Computed values

A free-standing 2D crystal of MgCl2 (keeping the MgBr2 lattice) was studied in HSE06@PBE, where its electron affinity χ equals 2.22 eV. A sheet of In4TeSe2S was studied in GGA-PBEsol (remark: doubtful), where its electron affinity χ equals 4.24 eV. Within GGA-PBEsol, a free-standing 2D crystal of H2MnO2 (under an in-plane biaxial strain of +2%) is found to have an electron affinity χ of 1.64 eV. A free-standing 2D crystal of PbSnO2 (under an in-plane biaxial strain of +2%) was studied in LAK (remark: doubtful), where its electron affinity χ equals 3.34 eV. A free-standing 2D crystal of Cr2I2ClBr3 (under an in-plane biaxial strain of +1%) was studied in r²SCAN (remark: doubtful), where its electron affinity χ equals 5.08 eV. A free-standing 2D crystal of WSeTe was studied in HSEsol (remark: doubtful), where its electron affinity χ equals 3.05 eV. A sheet of Bi2S3 was studied in rVV10, where its electron affinity χ equals 5.52 eV. Within r²SCAN, a free-standing 2D crystal of WS2 (under an in-plane biaxial strain of +1%) is found to have an electron affinity χ of 4.21 eV. Within SCAN, a free-standing 2D crystal of WMoO6 (remark: doubtful) is found to have an electron affinity χ of 7.57 eV. A free-standing 2D crystal of BiSbS3 (-1.5% in-plane uniaxial strain perpendicular to the shortest lattice vector) was studied in LDA (remark: doubtful), where its electron affinity χ equals 5.19 eV. A free-standing 2D crystal of HfZrO4 was studied in GGA-PBE, where its electron affinity χ equals 3.27 eV. A free-standing 2D crystal of BiSb3Se6 was studied in RPBE (remark: doubtful), where its electron affinity χ equals 4.93 eV. A free-standing 2D crystal of SnGeO2 (uniaxial strain of +2.4% parallel to the shortest primitive vector) was studied in GGA-PBE, where its electron affinity χ equals 2.51 eV. A free-standing 2D crystal of MoSe2 (uniaxial strain of +1% parallel to the shortest primitive vector) was studied in rev-vdW-DF2, where its electron affinity χ equals 4.03 eV. A sheet of PtTe2 was studied in r²SCAN, where its electron affinity χ equals 4.07 eV. A free-standing 2D crystal of FeGaO2Cl2 was studied in rSCAN (remark: doubtful), where its electron affinity χ equals 5.92 eV. A sheet of SnO (on the lattice of PbO) was studied in GGA-PBE, where its electron affinity χ equals 2.72 eV. A free-standing 2D crystal of B2PN (uniaxial strain of -1.6% parallel to the shortest primitive vector) was studied in GGA-PBE, where its electron affinity χ equals 3.13 eV. Within GGA-PBE, a free-standing 2D crystal of In2TaNbP4Br4 (remark: doubtful) is found to have an electron affinity χ of 5.43 eV. A free-standing 2D crystal of PbSe was studied in LDA (remark: doubtful), where its electron affinity χ equals 2.91 eV. Within GGA-PBE, a free-standing 2D crystal of Sn2SeTe (under an in-plane biaxial strain of +3%) is found to have an electron affinity χ of 3.61 eV. A free-standing 2D crystal of MoSTe (uniaxial strain of -2% parallel to the shortest primitive vector) was studied in r²SCAN (remark: doubtful), where its electron affinity χ equals 4.90 eV. Within r²SCAN, a free-standing 2D crystal of SnS2 (under an in-plane biaxial strain of +3%) is found to have an electron affinity χ of 5.30 eV. A sheet of Hf2TiS3Se3 (+2% biaxial strain in its plane) was studied in GGA-PBE, where its electron affinity χ equals 5.29 eV.